Calculated properties

1. Rh2Sr6NI3 [No. 12]: r²SCAN+rVV10 average volume per atom 30.5 Å^3/atom
2. ZnAu7 [No. 225]: r²SCAN nearest-neighbour Au–Au distance 2.90 Å, minimum Au–Zn interatomic distance 2.90 Å